DFT results

orthorhombic NaIO₂F₂ [Cmcm], -1.2% biaxial strain in the (010) plane / DFT (LDA) / computed lowest direct band-gap energy E_dir: 4.168 eV
tetragonal ordered Hf₀.₅Zr₀.₅Se₂ [I4̄m2] / HSE06@PBE / computed electronic band gap: 0.93 eV
w-boron nitride [P6₃mc], -1.6% biaxial strain in the (11-20) plane / GLLB-SC / CBM effective mass: 0.42 mₑ
monoclinic NiPt₂CoSi₄ [Pm], +0.5% biaxial strain in the (001) plane / DFT-PBE / D(E) averaged from about 0.2 eV below to about 0.2 eV above EF: 0.268 states/eV per atom / E_strain: 0.622 meV atom⁻¹ / mean in-plane stress (negative in compression): 1.502 GPa
hexagonal GaZn₅Eu [P6₃/mmc] / PBE+U / net magnetic moment μ: 1.01 μ_B/atom
Sr2ZrHfO6 [I4/m], -1.5% biaxial strain in the (110) plane / DFT-PBEsol / cell parameter along the c axis: 8.173 Å / density ρ: 6.748 g/cm3 / mean NN distance: 2.154 Å / shortest O–X distance (X in the first shell): 2.038 Å / longest center-to-vertex distance in the O coordination polyhedron: 2.102 Å / lattice strain perpendicular to the (110) planes: 0.872 %
ZrMoN2 [P-6m2], at 7.5 GPa / PET-OMat-S (machine-learned potential) / V/N: 10.7 A^3/atom
trigonal Ga₂BSb₃ [P3m1], at 1.5 GPa / RPBE / D(E) averaged from about 0.2 eV below to about 0.2 eV above EF: 0.033 states/eV per atom
trigonal AlGaInP₃ [P3m1] / DFT-r2SCAN / V/N: 22.1 A^3/atom
orthorhombic AlB₃N₂As₂ [Pmm2] / rev-vdW-DF2 / hole effective mass mh* harmonically averaged over directions: 0.306 mₑ
orthorhombic RuNbO₄ [Cmmm], -0.5% biaxial strain in the (010) plane / DFT-PBEsol / D(E) averaged from about 0.2 eV below to about 0.2 eV above EF: 0.686 states/eV per atom / E_strain: 1.278 meV atom⁻¹ / mean in-plane stress (negative in compression): -3.362 GPa
Pt2BeSi [Fm-3m], on the lattice of Pt2BeGa / DFT-PBEsol / mean NN distance: 2.573 Å / ⟨dNN⟩ (Si site, 8-fold coordination): 2.573 Å
monoclinic CrFeSiGe [P2₁], +1% biaxial strain in the (100) plane, other dimensions held / MACE-MPA-0 (machine-learned potential) / E_strain: 2.292 meV atom⁻¹ / mean in-plane stress (negative in compression): 2.886 GPa
trigonal B₂NP [P3m1] / PET-OMat-S (machine-learned potential) / V/N: 8.8 A^3/atom
monoclinic V₇SbO₁₂ [C2/m] / PBE+U / net magnetic moment μ: 0.70 μ_B/atom
wurtzite-derived magnesium germanium nitride, -1.5% biaxial strain in the (001) plane / PBEsol+D3 / hole effective mass mh* harmonically averaged over directions: 0.612 mₑ / E_strain: 5.495 meV atom⁻¹ / mean in-plane stress (negative in compression): -5.040 GPa